Calculated properties

Compound; Space group; Case; experiment; Theory; Calculated band-gap energy [eV]
TeO2; Fdd2; at 5 GPa; TeO2 (α, P41212) at ambient pressure: optical gap = 3.75 eV; r²SCAN; 3.52
ceria (CeO2); #225; -0.8% isotropic strain within the (001) plane; unstrained CeO2 (Fm-3m): band gap = 3.2 eV (approximate value); HSEsol; 3.61